According to HSE06 hybrid DFT, an adatom of C on free-standing monolayer 2H-MoTe2 (remark: the defect holds the carrier little better than the perfect sheet does; the same atoms are lower as another defect; one charge is never the lowest in HSE06 (negative U); such values missed their lab check) has a (-1/0) thermodynamic transition level above the valence band edge of 1.80 eV, a (-1/0) thermodynamic transition level below the conduction band edge of -0.23 eV, a Fermi-level position of the 0/-1 charge-state transition, with the vacuum level as zero of -3.42 eV, a (-2/-1) thermodynamic transition level above the valence band edge of 1.79 eV, a (-2/-1) thermodynamic transition level below the conduction band edge of -0.22 eV and a Fermi-level position of the -1/-2 charge-state transition, with the vacuum level as zero of -3.43 eV. At the rev-vdW-DF2 level, 1T-PtSe2 (monolayer, free-standing), defect: V_Pt (remark: such values missed their lab check) shows a (-1/0) thermodynamic transition level above the valence band edge of 1.29 eV, a (-1/0) thermodynamic transition level below the conduction band edge of 0.01 eV and a Fermi-level position of the 0/-1 charge-state transition, with the vacuum level as zero of -4.57 eV. At the rev-vdW-DF2 level, Au adatom on a freestanding 2H-WS2 monolayer (remark: such values missed their lab check) shows a (0/+1) thermodynamic transition level above the valence band edge of 0.18 eV, a (0/+1) thermodynamic transition level below the conduction band edge of 1.69 eV, a Fermi-level position of the +1/0 charge-state transition, with the vacuum level as zero of -5.75 eV, a (-1/0) thermodynamic transition level above the valence band edge of 1.62 eV, a (-1/0) thermodynamic transition level below the conduction band edge of 0.25 eV and a Fermi-level position of the 0/-1 charge-state transition, with the vacuum level as zero of -4.31 eV. At the HSE06 hybrid DFT level, arsenic at the tungsten position (As_W) in 2H-tungsten diselenide (remark: this method missed its lab check) shows a (-1/0) thermodynamic transition level above the valence band edge of 0.56 eV and a (-1/0) thermodynamic transition level below the conduction band edge of 0.95 eV.